formula; space group; case; functional; remark; result
InAl3O6; R3; -; HSE06@PBE; -; calculated band gap 5.47 eV
LiLaPbP2; Pmmm; -; DFT (PBE); -; formation energy -0.72 eV/atom
PtCuAl3; P3m1; -1% biaxial strain in the (0001) plane; AM05; -; calculated band gap 0.00 eV
ordered MoS0.25Se1.75; Cm; pressure: 4 GPa; GFN1-xTB (tight binding); doubtful; electron effective mass 0.85 m_e
LaYCu2Sb4; P4mm; -; r²SCAN+rVV10; -; formation energy -0.78 eV/atom
TaNbSe5; Cmcm; -; DFT (PBE); -; density of states within about 0.4 eV of the Fermi level 0.529 states/eV per atom
Ge5HfN8; Pm; -; DFT (r2SCAN); -; electron effective mass 0.25 m_e
ordered Cd0.5Hg0.5Se; P-4m2; fixed CdHgS2 cell; PBE+D3; -; lowest optical phonon at the zone centre (negative if imaginary) -47.28 cm⁻¹